Computed values

[DFT-HSE06] α-quartz SiO₂ (P3₂21), complex of interstitial oxygen and interstitial oxygen, spin-1/2 center with charge +1 and roughly C2 symmetry: net spin magnetization summed over all O sites = 1.00 electrons, net spin magnetization summed over all Si sites = 0.00 electrons
[DD-PBE0 on HSE06 geometries] zincite (ZnO), complex of a silicon dopant on a zinc site and a zinc-site vacancy, net charge +2, S = 1 spin state, roughly Cs-symmetric: net spin magnetization summed over all O sites = 1.95 electrons, net spin magnetization summed over all Si sites = 0.00 electrons, net spin magnetization summed over all Zn sites = 0.05 electrons
[r2SCAN on HSE06 geometries] monoclinic ZrO₂, silicon dopant on a zirconium site, spin-1/2 center with charge -1 and roughly C1 symmetry: net spin magnetization summed over all O sites = 0.33 electrons, net spin magnetization summed over all Si sites = 0.61 electrons, net spin magnetization summed over all Zr sites = 0.06 electrons
[r2SCAN on HSE06 geometries] cubic Y₂O₃, oxygen divacancy, spin-1/2 center with charge +1 and roughly C2 symmetry: net spin magnetization summed over all O sites = 0.17 electrons, net spin magnetization summed over all Y sites = 0.83 electrons